Relaxed structures from a DFT study of these cases:
- C on O's site with added H near the interface of amorphous Al2O3 on amorphous In3GaZn2O8
- C on O's site near the interface of amorphous Al2O3 on amorphous In3GaZn2O8

They can include metastable forms and reference structures, such as a clean host or a free molecule. Learned potentials proposed many of the starting structures, and made any amorphous part.

A periodic cell (Al52CGa10HIn30O157Zn20, charge -1), relaxed in r2SCAN:
271
Lattice="11 0 0 0 11 0 0 0 26.1985" pbc="T T T"
O 7.53 9.491 0.233
O 0.328 10.082 0.203
In 8.211 3.547 0.395
In 2.53 3.748 0.641
O 5.514 7.173 0.599
Zn 3.587 0.349 0.779
Zn 6.948 0.263 0.814
O 9.213 5.214 0.971
Ga 5.698 5.28 1.041
O 5.942 3.203 1.141
In 3.448 7.472 1.11
O 1.297 7.739 1.15
In 9.383 9.121 1.084
O 3.821 5.23 1.405
In 0.085 6.026 1.439
Zn 0.02 2.428 1.645
O 9.148 2.263 1.694
O 3.253 9.681 1.739
O 3.254 2.052 1.901
Zn 1.317 9.73 1.973
O 1.01 3.997 2.278
O 5.834 0.148 2.396
O 9.431 7.503 2.405
O 0.843 0.805 2.574
O 8.841 10.546 2.555
O 6.506 5.646 2.728
Zn 8.433 5.75 2.686
In 5.294 2.137 2.799
O 3.927 7.25 3.172
Zn 4.075 5.195 3.418
Ga 10.304 0.088 3.536
Ga 2.312 1.573 3.485
Zn 8.826 2.749 3.524
O 0.557 6.527 3.614
O 0.229 9.445 3.634
In 4.247 9.477 3.591
O 7.123 1.988 3.939
O 9.4 4.532 3.972
Ga 10.158 7.736 4.128
O 6.147 8.937 4.115
In 7.235 10.727 4.14
O 4.659 3.539 4.199
O 3.571 0.434 4.252
In 0.61 4.458 4.343
Zn 2.297 7.164 4.306
In 6.378 6.91 4.549
O 10.021 1.54 4.578
O 1.744 2.609 4.9
O 2.628 5.329 4.859
O 8.482 7.14 5.001
O 2.956 8.767 5.205
Zn 1.159 9.461 5.42
O 8.827 10.204 5.54
O 6.767 4.987 5.649
In 6.28 2.855 5.654
O 10.764 8.098 5.89
O 6.294 0.477 5.972
In 8.874 5.013 6.024
Zn 4.272 0.483 6.061
In 3.146 3.915 6.199
O 10.989 4.86 6.294
O 5.314 7.083 6.361
In 9.209 1.075 6.466
Zn 1.196 1.606 6.571
O 4.471 2.367 6.606
O 8.123 2.971 6.718
O 1.058 10.694 6.85
H 2.057 7.151 6.854
In 8.827 8.463 6.856
Zn 0.204 6.548 7.193
Zn 5.891 5.523 7.332
In 3.975 8.275 7.298
O 10.616 2.062 7.537
O 9.238 6.456 7.647
O 4.3 10.341 7.667
O 2.128 2.894 7.751
C 1.859 7.626 7.831
In 6.426 10.824 8.032
O 4.216 4.746 8.084
O 7.256 8.867 8.158
Ga 1.01 9.4 8.197
O 8.385 0.598 8.346
In 4.022 2.593 8.712
O 5.992 1.804 8.838
In 7.849 2.797 8.846
O 6.866 4.84 8.921
O 10.207 9.206 8.866
In 0.397 3.097 9.108
Zn 8.63 5.657 9.3
O 4.623 8.11 9.462
Zn 2.231 6.974 9.601
O 9.47 3.917 9.726
O 1.786 9.803 9.831
In 3.898 10.123 9.915
O 3.281 1.16 10.046
In 9.359 0.046 10.083
In 4.971 5.19 10.084
In 6.665 8.334 10.15
O 6.032 10.432 10.262
O 10.818 1.45 10.433
O 1.852 3.748 10.425
Ga 10.238 8.069 10.39
O 8.558 7.232 10.483
Zn 1.467 0.516 10.652
O 4.7 3.25 10.73
O 0.538 6.851 10.73
O 8.006 1.648 10.838
Zn 6.01 1.533 10.866
O 3.24 6.223 11.032
O 6.089 6.441 11.288
Ga 3.065 2.713 11.55
O 9.893 9.534 11.557
In 9.316 2.882 11.835
In 1.454 5.261 11.929
O 3.725 9.581 12.043
Zn 7.933 6.302 12.166
In 4.473 7.525 12.175
O 2.104 1.293 12.334
O 10.861 3.979 12.514
O 6.292 8.668 12.526
O 5.305 1.288 12.684
O 8.065 4.473 12.68
Zn 5.497 10.406 12.756
O 2.919 4.019 12.876
O 10.034 1.382 13.338
Ga 9.922 8.955 13.312
O 8.694 7.548 13.521
Ga 0.858 1.435 13.624
In 2.438 9.441 13.636
O 0.615 8.343 13.759
O 3.457 7.523 13.956
O 0.931 5.617 14.109
Ga 5.89 2.06 14.205
Al 10.962 4.183 14.242
O 5.706 3.906 14.27
Al 7.543 4.173 14.328
Zn 3.884 4.521 14.336
O 7.699 2.383 14.532
In 7.103 8.504 14.511
O 1.304 10.921 14.58
O 6.312 10.425 14.657
O 0.936 2.839 14.801
O 9.396 9.906 14.832
Al 0.744 7.073 14.984
In 9.172 1.059 15.237
O 9.487 4.43 15.226
O 7.302 5.668 15.386
O 3.07 9.37 15.709
Al 3.655 7.63 15.811
O 5.241 1.564 15.929
O 4.05 5.759 15.883
O 10.216 7.239 15.901
O 5.625 7.669 15.902
Al 8.954 5.993 16.03
O 1.945 6.903 16.229
Al 6.138 0.052 16.272
O 3.002 3.519 16.319
Al 9.752 8.948 16.315
Al 1.823 10.505 16.259
Al 5.765 5.838 16.383
Al 1.248 2.63 16.563
O 8.075 8.414 16.609
Al 2.379 5.193 16.68
O 7.822 0.368 16.79
O 10.4 2.033 16.752
O 2.08 1.115 16.879
O 0.279 9.715 16.935
Al 4.529 2.857 16.958
O 0.644 4.335 17.036
O 5.714 4.178 17.234
Al 9.767 3.616 17.31
O 5.49 9.841 17.378
Al 6.524 8.271 17.467
O 8.872 5.198 17.619
O 8.025 2.895 17.785
O 3.871 7.745 17.859
O 6.585 6.418 17.96
Al 7.24 4.45 18.124
O 2.585 10.242 18.226
Al 7.9 1.24 18.323
Al 4.085 9.399 18.335
O 2.537 5.316 18.441
O 4.195 2.025 18.457
Al 2.532 1.125 18.709
Al 0.822 9.631 18.669
O 1.425 2.588 18.757
Al 2.695 6.977 18.93
Al 1.076 4.395 19.05
O 10.188 3.517 19.143
O 6.454 0.629 19.16
O 1.308 8.012 19.156
O 6.802 8.571 19.23
O 10.131 9.119 19.272
O 9.301 0.905 19.358
O 0.021 5.785 19.438
O 0.773 0.233 19.532
Al 10.86 1.875 19.481
Al 7.178 6.84 19.682
O 7.457 4.755 19.874
Al 9.406 5.061 19.901
Al 10.633 7.463 19.901
Al 5.054 1.569 19.97
O 8.89 6.835 20.021
O 4.507 9.389 20.134
Al 6.351 10.024 20.275
Al 9.445 10.38 20.258
O 3.314 0.911 20.41
O 3.396 6.815 20.543
O 1.801 4.335 20.883
O 5.896 6.427 20.861
O 5.879 2.862 20.967
O 7.938 10.238 21.066
O 0.409 1.934 21.236
Al 6.101 4.669 21.308
Al 4.79 7.798 21.296
Al 0.924 0.225 21.44
O 5.536 0.393 21.379
O 2.037 9.848 21.532
Al 3.758 10.506 21.479
O 9.796 4.667 21.602
Al 2.9 5.522 21.624
O 0.105 7.466 21.618
O 10.381 10.441 21.729
O 6.132 8.813 21.968
Al 1.325 3.124 22.072
O 4.321 4.603 22.191
Al 6.471 1.704 22.304
Al 1.657 8.183 22.383
Al 0.06 5.785 22.503
O 3.582 8.303 22.58
O 8.133 2.312 22.681
Al 7.513 9.604 22.655
O 7.141 4.879 22.82
O 1.841 6.325 22.788
O 2.718 2.442 22.994
Al 8.782 4.121 22.953
O 0.585 4.066 23.323
O 3.938 10.938 23.288
O 0.977 0.448 23.421
Al 10.414 10.031 23.427
Al 4.099 3.428 23.502
O 8.938 8.931 23.468
O 6.979 0.107 23.559
O 5.542 2.413 23.678
O 9.765 5.914 23.749
Al 2.61 0.888 23.874
O 0.705 8.832 23.855
O 4.947 6.447 24.06
Al 6.498 5.78 24.226
Al 4.088 7.916 24.211
Al 8.516 1.543 24.261
Al 5.365 10.813 24.348
Al 9.192 7.404 24.414
O 9.796 0.349 24.567
O 9.299 3.378 24.588
O 7.494 7.136 24.833
O 5.329 9.109 24.813
Al 0.028 3.865 24.964
O 3.958 3.406 25.285
O 2.763 8.053 25.344
Al 0.496 0.623 25.37
O 2.315 0.639 25.552
O 7.417 1.805 25.644
Al 5.633 2.594 25.587
O 6.54 4.623 25.566
Al 0.969 8.422 25.623
O 5.139 0.779 25.818
O 10.21 7.796 25.79
Al 6.495 8.231 25.829
O 0.415 2.348 25.867
O 0.98 4.967 25.962

A periodic cell (Al52CGa10HIn30O157Zn20, net moment 1 μB), relaxed in r2SCAN:
271
Lattice="11 0 0 0 11 0 0 0 26.1985" pbc="T T T"
O 0.349 10.061 0.232
O 7.557 9.458 0.277
In 8.247 3.491 0.423
In 2.549 3.714 0.645
O 5.547 7.144 0.628
Zn 6.929 0.233 0.778
Zn 3.61 0.302 0.768
O 9.222 5.181 0.977
Ga 5.732 5.252 1.045
In 3.469 7.426 1.108
In 9.411 9.105 1.129
O 5.986 3.172 1.165
O 1.317 7.711 1.172
O 3.856 5.185 1.41
In 0.095 6 1.434
Zn 0.053 2.353 1.65
O 9.182 2.205 1.734
O 3.281 9.646 1.746
O 3.309 2.007 1.897
Zn 1.341 9.678 2.001
O 1.026 3.941 2.267
O 5.896 0.1 2.413
O 9.458 7.467 2.44
O 0.866 0.738 2.619
Zn 8.454 5.708 2.691
O 8.926 10.494 2.662
In 5.356 2.086 2.812
O 6.521 5.606 2.762
O 3.97 7.211 3.161
Ga 2.381 1.484 3.449
Zn 4.154 5.139 3.403
Zn 8.909 2.672 3.57
O 0.59 6.474 3.63
In 4.312 9.412 3.567
Ga 10.381 0.02 3.656
O 0.297 9.372 3.709
O 7.194 1.934 3.97
O 9.421 4.483 3.965
O 3.643 0.366 4.237
O 4.721 3.479 4.233
Ga 10.212 7.685 4.158
O 6.201 8.897 4.157
In 7.292 10.677 4.151
In 0.633 4.406 4.314
Zn 2.351 7.076 4.306
In 6.43 6.865 4.576
O 10.129 1.484 4.733
O 1.802 2.555 4.832
O 2.667 5.238 4.796
O 8.539 7.087 5.045
O 3.055 8.65 5.216
Zn 1.245 9.273 5.494
O 8.895 10.137 5.601
In 6.33 2.77 5.691
O 6.822 4.89 5.691
O 6.378 0.474 6.004
In 8.919 4.978 6.02
O 10.847 7.998 5.956
Zn 4.272 0.395 6.064
In 3.197 3.815 6.109
O 10.993 4.67 6.293
Zn 1.226 1.534 6.386
O 5.4 7.036 6.391
In 9.162 0.995 6.549
O 4.466 2.271 6.619
O 1.606 10.63 6.731
O 8.237 2.91 6.782
In 8.888 8.388 6.902
Zn 0.335 6.406 7.182
In 3.933 8.202 7.218
Zn 5.934 5.472 7.348
H 2.731 6.037 7.535
O 4.369 10.251 7.634
O 2.015 2.861 7.659
O 9.355 6.397 7.665
C 2.142 6.937 7.75
O 10.884 1.148 7.824
O 4.255 4.641 8.048
In 6.432 10.782 8.044
O 7.278 8.832 8.158
Ga 0.643 10.387 8.272
O 8.32 0.656 8.447
In 3.932 2.567 8.697
O 10.146 9.336 8.768
O 5.904 1.764 8.877
In 7.727 2.813 8.887
O 6.877 4.83 8.964
In 0.409 2.916 9.104
Zn 8.683 5.603 9.287
O 4.527 8.139 9.433
O 9.519 3.802 9.612
Zn 2.126 7.572 9.67
O 1.716 9.765 9.684
In 3.917 10.152 9.838
O 3.172 1.099 9.96
In 4.832 5.221 10.052
In 6.604 8.292 10.104
In 9.169 0.132 10.256
Ga 10.151 8.166 10.281
O 6.058 10.399 10.273
O 1.843 3.738 10.367
O 8.533 7.231 10.415
O 10.824 1.35 10.516
O 4.616 3.259 10.71
O 0.498 7.026 10.655
Zn 1.498 0.436 10.808
Zn 5.913 1.583 10.893
O 7.911 1.741 10.914
O 3.143 6.367 10.933
O 6.016 6.457 11.221
O 9.805 9.563 11.528
Ga 3.004 2.82 11.588
In 1.419 5.37 11.789
In 9.278 2.946 11.855
O 3.635 9.605 11.977
Zn 7.88 6.36 12.126
In 4.416 7.54 12.168
O 2.134 1.365 12.374
O 10.874 4.033 12.393
O 6.218 8.651 12.543
O 7.989 4.516 12.58
O 5.247 1.287 12.691
Zn 5.463 10.406 12.747
O 2.909 4.191 12.819
O 10.02 1.436 13.32
Ga 9.889 8.976 13.295
O 8.65 7.59 13.476
Ga 0.837 1.476 13.636
O 0.598 8.414 13.731
In 2.439 9.483 13.659
O 0.885 5.716 13.973
O 3.442 7.567 13.964
Al 10.961 4.263 14.124
Ga 5.862 2.095 14.191
O 5.68 3.94 14.223
Al 7.535 4.226 14.264
Zn 3.868 4.589 14.324
O 7.678 2.425 14.466
In 7.063 8.511 14.518
O 6.29 10.445 14.643
O 1.304 10.977 14.589
O 0.937 2.935 14.738
O 9.39 9.95 14.807
Al 0.725 7.116 14.937
O 9.44 4.521 14.997
In 9.125 1.097 15.215
O 7.271 5.719 15.333
O 3.038 9.394 15.721
O 10.185 7.274 15.845
Al 3.632 7.651 15.828
O 5.224 1.591 15.912
O 4.039 5.787 15.895
Al 8.956 5.983 15.937
O 5.602 7.698 15.918
O 1.912 6.899 16.19
Al 6.115 0.072 16.262
O 2.988 3.546 16.301
Al 9.734 8.982 16.292
Al 1.801 10.542 16.282
Al 5.764 5.866 16.376
Al 1.222 2.672 16.499
O 8.05 8.486 16.592
O 10.38 2.082 16.68
Al 2.364 5.213 16.692
O 7.797 0.407 16.775
O 2.041 1.165 16.885
Al 4.522 2.885 16.948
O 0.257 9.74 16.94
O 0.626 4.338 17.052
O 5.724 4.196 17.207
Al 9.768 3.595 17.398
O 5.471 9.866 17.38
O 8.869 5.172 17.513
Al 6.521 8.3 17.471
O 8.026 2.893 17.823
O 6.601 6.433 17.949
O 3.837 7.77 17.858
Al 7.25 4.467 18.104
O 2.567 10.278 18.216
Al 7.893 1.236 18.335
Al 4.066 9.424 18.341
O 2.528 5.332 18.448
O 4.195 2.054 18.451
Al 2.528 1.161 18.714
Al 0.805 9.642 18.679
O 1.411 2.597 18.823
Al 2.691 6.989 18.951
Al 1.086 4.399 19.083
O 6.449 0.626 19.167
O 10.172 3.514 19.192
O 1.304 8.023 19.163
O 6.798 8.578 19.233
O 10.127 9.116 19.287
O 9.304 0.904 19.362
Al 10.864 1.875 19.548
O 0.012 5.779 19.454
O 0.759 0.226 19.574
Al 7.183 6.845 19.679
O 7.474 4.772 19.86
Al 10.637 7.464 19.919
Al 5.058 1.581 19.966
Al 9.407 5.064 19.966
O 8.893 6.838 20.04
O 4.502 9.395 20.138
Al 6.353 10.028 20.284
Al 9.455 10.381 20.272
O 3.33 0.919 20.401
O 3.398 6.815 20.556
O 1.808 4.341 20.907
O 5.902 6.429 20.863
O 5.894 2.871 20.965
O 7.943 10.236 21.073
O 0.407 1.926 21.29
Al 6.111 4.675 21.315
Al 4.793 7.801 21.299
O 5.543 0.403 21.388
Al 0.921 0.211 21.48
Al 3.767 10.523 21.479
O 9.809 4.659 21.644
Al 2.913 5.525 21.649
O 0.124 7.454 21.634
O 2.054 9.849 21.558
O 10.378 10.425 21.756
O 6.133 8.818 21.971
Al 1.346 3.119 22.095
O 4.335 4.601 22.206
Al 6.481 1.712 22.299
Al 1.674 8.175 22.404
Al 0.082 5.776 22.54
O 3.595 8.281 22.6
O 8.147 2.297 22.69
Al 7.527 9.587 22.658
O 7.155 4.869 22.829
O 1.857 6.321 22.818
O 2.74 2.427 23.004
Al 8.79 4.097 22.983
O 0.612 4.058 23.347
O 3.956 10.925 23.297
O 0.992 0.434 23.445
Al 10.41 9.995 23.448
Al 4.117 3.419 23.514
O 8.939 8.898 23.484
O 7.007 0.089 23.575
O 5.564 2.406 23.685
O 9.792 5.897 23.789
Al 2.629 0.874 23.887
O 0.713 8.816 23.878
O 4.961 6.423 24.101
Al 6.513 5.754 24.247
Al 4.106 7.896 24.226
Al 8.517 1.496 24.26
Al 5.386 10.79 24.346
Al 9.205 7.381 24.446
O 9.806 0.315 24.585
O 9.315 3.35 24.607
O 5.354 9.089 24.833
O 7.511 7.104 24.862
Al 0.041 3.844 24.98
O 3.979 3.381 25.298
Al 0.513 0.594 25.373
O 2.779 8.036 25.361
O 2.333 0.616 25.565
Al 5.662 2.588 25.593
O 6.557 4.579 25.575
Al 0.984 8.405 25.644
O 7.438 1.777 25.656
O 5.166 0.757 25.822
O 10.224 7.778 25.824
O 0.434 2.32 25.878
Al 6.518 8.206 25.85
O 1 4.945 25.976

A periodic cell (Al52CGa10HIn30O157Zn20, net moment 1 μB), relaxed in r2SCAN:
271
Lattice="11 0 0 0 11 0 0 0 26.1985" pbc="T T T"
O 7.531 9.473 0.236
O 0.319 10.061 0.202
In 8.225 3.52 0.382
In 2.524 3.738 0.638
O 5.532 7.156 0.625
Zn 6.937 0.239 0.813
Zn 3.587 0.316 0.76
O 9.179 5.201 0.995
Ga 5.704 5.259 1.037
In 3.454 7.456 1.107
In 9.38 9.107 1.084
O 5.94 3.187 1.155
O 1.3 7.728 1.155
O 3.824 5.218 1.396
In 0.053 6.034 1.412
Zn 0.017 2.399 1.618
O 9.149 2.226 1.687
O 3.251 9.673 1.75
O 3.267 2.021 1.896
Zn 1.31 9.681 1.968
O 0.999 3.959 2.262
O 5.848 0.1 2.419
O 9.406 7.494 2.418
O 0.829 0.757 2.539
O 8.835 10.514 2.577
Zn 8.4 5.741 2.699
In 5.3 2.092 2.794
O 6.462 5.62 2.773
O 3.919 7.258 3.174
Ga 2.308 1.48 3.429
Zn 4.135 5.218 3.387
Ga 10.31 0.067 3.524
Zn 8.836 2.724 3.508
O 0.546 6.511 3.595
O 0.229 9.425 3.648
In 4.264 9.458 3.582
O 7.127 1.972 3.93
O 9.371 4.512 3.975
Ga 10.161 7.72 4.133
O 4.671 3.517 4.199
O 6.143 8.924 4.185
In 7.263 10.693 4.159
O 3.602 0.426 4.268
In 0.583 4.445 4.29
Zn 2.286 7.128 4.316
O 10.007 1.503 4.581
In 6.393 6.901 4.596
O 1.7 2.509 4.834
O 2.632 5.276 4.782
O 8.498 7.12 5.031
O 2.938 8.746 5.2
Zn 1.144 9.447 5.435
O 8.841 10.157 5.597
In 6.359 2.863 5.651
O 6.777 4.99 5.728
In 3.173 3.681 5.878
O 10.807 8.049 5.896
O 6.341 0.481 5.983
In 8.915 5.019 6.036
Zn 4.335 0.471 6.066
O 0.02 4.818 6.255
O 5.286 7.064 6.395
In 9.23 1.047 6.479
Zn 1.22 1.577 6.581
O 4.569 2.394 6.647
O 8.175 2.966 6.738
In 8.889 8.415 6.909
O 1.113 10.673 6.88
Zn 0.413 6.472 7.133
In 3.851 8.248 7.213
Zn 5.984 5.635 7.42
O 10.66 2.01 7.557
O 4.321 10.307 7.646
O 2.189 2.969 7.653
O 9.319 6.418 7.659
C 1.827 7.619 7.873
In 6.45 10.776 8.018
O 7.261 8.8 8.185
Ga 0.995 9.395 8.229
O 4.209 4.874 8.308
H 3.341 5.308 8.264
O 8.384 0.589 8.352
In 3.999 2.578 8.71
In 7.844 2.768 8.848
O 5.977 1.782 8.852
O 10.194 9.238 8.875
O 6.836 4.84 8.973
In 0.422 3.086 9.098
Zn 8.668 5.638 9.294
O 4.5 8.126 9.504
O 9.478 3.888 9.697
Zn 2.435 7.446 9.852
O 1.82 9.714 9.895
In 3.94 10.169 9.912
O 3.209 1.144 10.002
In 9.357 0.05 10.097
In 6.662 8.324 10.172
O 6.063 10.414 10.231
In 5.073 5.127 10.332
O 10.843 1.436 10.424
O 1.913 3.744 10.369
Ga 10.271 8.082 10.386
O 8.618 7.214 10.48
Zn 1.447 0.448 10.692
O 4.694 3.175 10.726
O 0.672 6.962 10.701
O 8.02 1.643 10.838
Zn 6.042 1.493 10.88
O 3.334 6.25 11.123
O 6.163 6.508 11.344
Ga 3.049 2.682 11.56
O 9.92 9.547 11.556
In 9.331 2.896 11.819
In 1.52 5.29 11.87
O 3.747 9.609 12.066
Zn 8.032 6.321 12.185
O 2.102 1.266 12.341
In 4.538 7.569 12.282
O 10.892 4.032 12.417
O 6.334 8.724 12.546
O 8.021 4.461 12.584
O 5.305 1.304 12.686
Zn 5.488 10.431 12.835
O 2.944 4.012 12.85
O 10.032 1.413 13.324
Ga 9.946 8.988 13.318
O 8.726 7.576 13.521
Ga 0.85 1.439 13.631
In 2.452 9.48 13.665
O 0.636 8.375 13.755
O 3.455 7.56 13.997
Al 10.982 4.229 14.15
O 0.971 5.653 14.051
Ga 5.887 2.105 14.202
O 5.709 3.948 14.22
Al 7.571 4.21 14.275
Zn 3.862 4.51 14.358
O 7.697 2.417 14.511
In 7.141 8.527 14.542
O 1.297 10.947 14.605
O 6.316 10.439 14.679
O 0.94 2.886 14.752
O 9.403 9.93 14.833
O 9.464 4.512 15.019
Al 0.759 7.087 14.965
In 9.147 1.083 15.227
O 7.298 5.709 15.337
O 3.069 9.398 15.733
Al 3.654 7.651 15.846
O 5.234 1.589 15.917
O 4.053 5.777 15.891
O 10.22 7.256 15.875
O 5.631 7.692 15.91
Al 8.977 5.98 15.954
O 1.937 6.909 16.231
Al 6.128 0.077 16.287
O 3.003 3.538 16.294
Al 9.764 8.961 16.318
Al 1.82 10.529 16.29
Al 5.779 5.857 16.362
Al 1.23 2.655 16.514
O 8.078 8.464 16.615
O 10.39 2.067 16.705
Al 2.378 5.208 16.689
O 7.813 0.398 16.791
O 2.06 1.153 16.89
Al 4.531 2.879 16.956
O 0.639 4.33 17.047
O 0.278 9.73 16.951
O 5.733 4.188 17.204
Al 9.772 3.588 17.397
O 5.486 9.858 17.39
O 8.88 5.168 17.529
Al 6.531 8.288 17.474
O 8.03 2.892 17.827
O 6.607 6.422 17.948
O 3.863 7.761 17.864
Al 7.253 4.465 18.106
O 2.579 10.268 18.227
Al 7.899 1.236 18.343
Al 4.079 9.417 18.343
O 2.54 5.319 18.447
O 4.198 2.049 18.456
Al 2.532 1.151 18.718
Al 0.821 9.636 18.686
O 1.417 2.593 18.812
Al 2.699 6.981 18.942
Al 1.091 4.394 19.076
O 6.451 0.626 19.168
O 10.18 3.51 19.189
O 1.313 8.015 19.165
O 6.802 8.57 19.237
O 10.134 9.112 19.281
O 9.308 0.9 19.367
O 0.017 5.774 19.447
Al 10.867 1.87 19.537
O 0.769 0.227 19.566
Al 7.185 6.837 19.679
O 7.472 4.768 19.862
Al 10.64 7.458 19.909
Al 5.057 1.576 19.968
Al 9.409 5.06 19.953
O 8.897 6.832 20.031
O 4.507 9.393 20.141
Al 6.353 10.024 20.284
Al 9.45 10.372 20.267
O 3.33 0.915 20.405
O 3.401 6.811 20.55
O 1.808 4.338 20.9
O 5.902 6.427 20.862
O 5.885 2.87 20.963
O 7.941 10.232 21.073
O 0.405 1.924 21.28
Al 6.105 4.673 21.31
Al 4.793 7.799 21.297
O 5.543 0.4 21.39
Al 0.919 0.212 21.472
O 2.049 9.848 21.55
Al 3.764 10.515 21.482
O 9.803 4.656 21.635
Al 2.91 5.524 21.642
O 0.118 7.451 21.626
O 10.378 10.421 21.746
O 6.13 8.815 21.975
Al 1.34 3.119 22.086
O 4.329 4.6 22.204
Al 6.467 1.716 22.297
Al 1.667 8.174 22.391
Al 0.075 5.776 22.529
O 3.588 8.287 22.588
O 8.132 2.296 22.687
Al 7.521 9.589 22.659
O 7.146 4.867 22.824
O 1.853 6.323 22.809
O 2.729 2.425 22.998
Al 8.779 4.093 22.97
O 0.608 4.063 23.335
O 3.948 10.927 23.296
O 0.98 0.431 23.438
Al 10.408 10.002 23.439
Al 4.102 3.42 23.51
O 8.936 8.903 23.48
O 7.002 0.093 23.58
O 5.547 2.404 23.685
O 9.786 5.897 23.777
Al 2.616 0.873 23.881
O 0.704 8.813 23.864
O 4.949 6.43 24.092
Al 6.5 5.759 24.234
Al 4.091 7.902 24.216
Al 8.48 1.478 24.254
Al 9.195 7.381 24.429
Al 5.376 10.796 24.351
O 9.791 0.322 24.573
O 9.3 3.363 24.597
O 7.499 7.109 24.847
O 5.335 9.093 24.822
Al 0.026 3.854 24.962
O 3.956 3.387 25.294
Al 0.495 0.605 25.362
O 2.768 8.047 25.353
O 2.313 0.616 25.557
Al 5.635 2.583 25.594
O 6.538 4.594 25.57
Al 0.972 8.408 25.626
O 7.412 1.785 25.652
O 5.146 0.76 25.826
O 10.215 7.764 25.811
Al 6.499 8.209 25.833
O 0.426 2.334 25.856
O 0.967 4.959 25.971
